Calculated properties

4H-carborundum, Si_C–Mg_Si complex, 4H polytype, charge +3, Cs symmetry, atom: the defect's Si, with 4 C, 1 Mg and 3 Si as neighbours | r2SCAN | on-site force constant (stiffest axis, with all other atoms held): 32.2 eV/Å² | on-site force constant (middle axis, with all other atoms held): 28.6 eV/Å² | on-site force constant (softest axis, with all other atoms held): 23.7 eV/Å²
HBr/Ge(111)-(2×2) adatom/rest-atom reconstruction (bare), coverage 0.60 per nm², reacted: split into Br (on Ge) and H (on Ge), 1 Br-H bond opened | r2SCAN+rVV10 (remark: this method missed its lab check; other products may be lower) | reactive adsorption energy from the gas (negative if exothermic): -1.86 eV
Si dangling bond back-bonded to two Si atoms and one O atom near the interface of a Si(001)/SiO2/Al-doped HfO2 stack, 0.4 Å into the Si from interface 4, the lower (001) face of Si against SiO2, total charge 0, reaction: Si• + H2 → Si-H + H | LC-ωPBE + transition-state theory with a kT/h prefactor (remark: one path at one site in one model; the released atom ends up bonded, not free; an end point may not be fully relaxed; the path dips below its start; the reactants have a lower arrangement; the same calculation in HSE06 missed its lab check) | log10 of the zero-point-corrected forward rate per second (at 125 °C): 5.6 | log10 of the zero-point-corrected forward rate per second (at 400 °C): 8.8
a-InGaO (In:Ga = 3:1), O atom (bonded to 4 In at 2.11 to 2.31 Å), no defects, quench #5 | r2SCAN with semicore states (remark: such values missed their lab check; a learned potential made the glass) | quadrupole coupling C_Q of ¹⁷O: -2.24 MHz
zircon-type hafnium(IV) silicate, Y_Hf–F_O complex, ground-state configuration in each charge state | DD-r2SCAN (remark: not checked against measurements) | lowest principal value of the elastic dipole (positive if it expands the crystal) (charge 0): 11.3 eV | middle principal value of the elastic dipole (positive if it expands the crystal) (charge 0): 12.7 eV | highest principal value of the elastic dipole (positive if it expands the crystal) (charge 0): 16.3 eV
amorphous In-Ga-Zn oxide (In:Ga:Zn = 1:4:1), Ga atom (bonded to 5 O; 2.45 Å from the defect) at interstitial H (charge -1; as a hydroxyl; nearest metals Ga at 2.3 Å, Ga at 2.5 Å, Ga at 2.5 Å, Ga at 2.9 Å and In at 3.3 Å) | r2SCAN (remark: not checked against measurements; a learned potential made the glass; metals trap two of the electrons, and in HSE06 such forms are almost never as stable as charge +1; includes a lasting rearrangement of the glass; without the cell's charged background, about 0.2 eV higher per unit of positive charge; with the core hole its sign may differ) | initial-state Ga 1s binding-energy shift (relative to its element's mean in the defect-free film): 0.22 eV | initial-state Ga 1s binding-energy shift (relative to the same atom without the defect): 0.35 eV
elementary step CH3CHCHC* + * → CH2CHCHC* + H* on Ir(100) | r2SCAN+rVV10//rev-vdW-DF2 (remark: not checked against measurements) | reaction energy (each species adsorbed separately): -0.33 eV
hydroxylated (101) face of α-cristobalite SiO2 with 4.9 OH nm⁻² present as single silanols, band of the La-O stretch of O bonded to Hf and La (mixed with the skeletal bend at Hf bonded to three N and O; 2 modes per cell) at the reacting site after the step La-O-H* + Hf(NMe2)4 → La-O-Hf(NMe2)3* + HNMe2 (earlier: LaCp3 binds at O-H and loses Cp as CpH, then H2O replaces the grafted group's Cp with OH, releasing CpH (twice)), lateral cell size 1.6 nm² | r2SCAN+rVV10 (remark: other bonds also changed, which the equation doesn't show; the product may have lower forms) | mean length of the stretching bonds: 2.238 Å | Cartesian force constant between the bond's two atoms (along the bond): 6.7 eV/Å²
N_O near the SiO2/GaN heterointerface on the polar faces, 2.6 Å inside the a-SiO2 layer, measured from interface 2 with the N-face (000-1) of GaN, site bonded to 2 Si atoms | HSE06 (remark: one site in one model; includes a wider rearrangement of the stack; not converged with the cell's size; this method missed its lab check) | effective correlation energy U (charge +2): 0.33 eV | effective correlation energy U (charge +1): 0.55 eV
orthorhombic Pd2In (Pnma), (010) surface orientation, in-plane transport direction orthogonal to [100], no grain boundaries, purely diffuse surface scattering | r2SCAN + a Boltzmann size-effect model (remark: not checked against measurements; its bulk resistivity comes from a calculation that missed its lab check) | thin-film resistivity at 295 K (5 nm thick): 11.8 μΩ cm | thin-film resistivity at 295 K (10 nm thick): 9.71 μΩ cm | thin-film resistivity at 295 K (20 nm thick): 8.52 μΩ cm
bare silicon (100) with p(2×2) dimer buckling, one impact of a neutral 50 eV Ne atom, incidence: normal, aim offset: 0.1 Å from the highest Si, impact parameters: 0.10 Å (Si, top) and 1.82 Å (Si, 1.4 Å below top), slab: 0 K | r2SCAN+rVV10 on r2SCAN geometries (remark: not checked against measurements; the pseudopotentials make the closest collision's repulsion too low; the slab is thin for this impact; not converged with the k-mesh; one trajectory, not a mean) | lasting energy change (of the relaxed slab and whatever left it, at rest, over the untouched slab and the free projectile): 9.46 eV
CdTe (cadmium(II) telluride), Vac_Cd center, μ_tot(q = -1) = 1 μB, μ_tot(q = -2) = 0 μB | r2SCAN (remark: one charge is never the lowest (negative U); such energies were too low in their lab check) | vertical emission energy if radiative (electron capture at charge -1): 0.77 eV | vertical photoionization energy (electron release from charge -2): 0.92 eV | vertical emission energy if radiative (hole capture at charge -2): 0.26 eV | vertical photoionization energy (hole release from charge -1): 0.40 eV
C (Fd-3m), O on C's site next to a vacancy of C, net spin 3 μB at charge -1 and 2 μB at charge -2 | HSE06 (remark: the spin is unsure; a lower electronic state was found; such barriers missed their lab check, and real ones can be far lower) | Marcus capture barrier (electron capture at charge -1): 0.02 eV
Sb-substituted Zn2SnO4 (P4122) (3.12% Zn-site substitution, [Sb] = 7.7×10²⁰ cm⁻³), neutral dopant in a periodic supercell, site coordinated by 4 O, undoped r2SCAN lattice parameters, site symmetry 2, without SOC | LAK on r2SCAN geometries (remark: the same calculation in HSE06 missed its lab check) | calculated change in the band gap (undoped host with as many electrons in jellium): -0.004 eV | rise of the absorption edge (undoped host with as many electrons in jellium): 0.940 eV | optical effective mass (undoped host with as many electrons in jellium): 0.399 m_e | unscreened plasma energy (undoped host with as many electrons in jellium): 1.63 eV
AlN (aluminium nitride), Si_Al–Mg_Al complex, +1 charge state, S = 1/2, symmetry close to C1 | HSE06 | net spin on all the Al atoms: -0.01 electrons | net spin on all the Mg atoms: 0.02 electrons | net spin on all the N atoms: 0.98 electrons | net spin on all the Si atoms: 0.00 electrons
monoclinic (P21/c) ZrO2 with C on 1.56% of the anion sites and compensating vacancies on 1.56% of the O sites, stress-free, Zr32CO62 cell | PBEsol (remark: not checked against measurements) | energy relative to the polar Pca21 phase: -61.7 meV per formula unit
reaction Pt(CH2CHCH2)2* → Pt(CH2CHCH2)* + CH2CHCH2* on Si-terminated PtSi(011) (axes b < a < c) precovered with 17.7 Pt per nm², simulation cell of 1.58 nm² in the surface plane | harmonic transition-state theory on RPBE//rev-vdW-DF2 (remark: the surface itself rearranges; may be too fast, as any rise to the separated fragments isn't counted) | log10 of the forward rate constant in s⁻¹ (200 °C): 11.7 | log10 of the forward rate constant in s⁻¹ (300 °C): 11.8 | log10 of the forward rate constant in s⁻¹ (400 °C): 12.0 | log10 of the reaction probability per collision from the gas (300 °C): 0.0
B-O cleavage by aqueous OH⁻ etchant in a B(OH)2-OSi(OH)3 cluster model of BSG (borosilicate glass), 4 additional explicit water molecules, 1 M etchant, associative mechanism | LC-ωPBE-D3(BJ)/SMD//B3LYP-D4 (remark: this method missed its lab check) | Gibbs energy barrier at 25 °C (largest rise from the reactants or any minimum reached first): 44.2 kJ/mol | log10 of the Eyring rate per bond in s⁻¹ (25 °C, 1 mol/L of etchant): 5.1
subsurface interstitial N under the Si-terminated tetragonal WSi2(112) surface, the most weakly bound atom of an adsorbed layer of 9.7 N atoms/nm² (8 per cell), with the others left on the surface, most stable site up to 2.15 Å deep | BEEF-vdW on rescaled rev-vdW-DF2 geometries (remark: the same calculation in rev-vdW-DF2 missed its lab check on pure metals; the layer reconstructs the surface, and other reconstructions may be lower; reference state: metastable, as a structure with one of the layer's atoms under the surface lies lower) | energy relative to N on the surface: 0.41 eV
alpha-aluminum(III) oxide (R-3c), Mg_Al–F_O complex, charge +1, spin 1/2, about C1 symmetry, nucleus: Al with 6 O at 1.82 to 2.08 Å, 2.08 Å from the atom with the most spin | HSE06 (remark: HSE06, which gave the structure, may spread the hole too far; the isotropic part lacks core polarization) | isotropic ²⁷Al hyperfine coupling a: -9.38 MHz | axial ²⁷Al hyperfine coupling b (A∥ = a + 2b): 0.89 MHz
AlCl3 adsorbed on Al-terminated RuAl(100) precovered with 13.0 F per nm², simulation cell of 1.07 nm² in the surface plane | rev-vdW-DF2 (remark: the surface itself rearranges; the layer rearranges into a higher form than its reference, and a lower one may exist) | net Bader charge on the adsorbate: 0.05 e | work function change on adsorption: -0.45 eV | highest harmonic wavenumber of the adsorbate: 595 cm-1
GaN (gallium mononitride), In_Ga–B_Ga complex, charge 0, C1 symmetry, local vibrational mode: the 5th highest of 7 found about its light atoms, in a phonon gap | r2SCAN (remark: its lab check passed, but had no case like this; the defect has a further local mode, which wasn't calculated) | isotope shift of the harmonic wavenumber (¹⁰B in place of ¹¹B at the defect's B): 4.4 cm-1
the aqueous cleavage of the Si-O bond of Si(OSiH3)2(CH3)-OSiH3 (a cluster model of a low-k organosilicate) by HF with H3O⁺, 3 further explicit waters, etchant at 1 mol/L, its parts already together, a second alternative to the lowest path found, associative path | DLPNO-CCSD(T)/CBS//B3LYP-D4 plus ωB97M-V/SMD solvation (remark: this method missed its lab check) | Gibbs energy barrier at 25 °C (largest rise from the reactants or any minimum reached first): 96.2 kJ/mol
hydroxylated m-HfO2(-111) with 2.3 terminal and 2.3 bridging OH groups per nm², band of the O-H stretch of OH bonded to two Hf (2 modes per cell) at the reacting site before the step O-H* + RuCp2 → O-Ru(C5H5)* + CpH, lateral cell size 1.3 nm² | r2SCAN+rVV10 (remark: not checked against measurements) | infrared intensity (per cell, field normal to the surface): 15 km/mol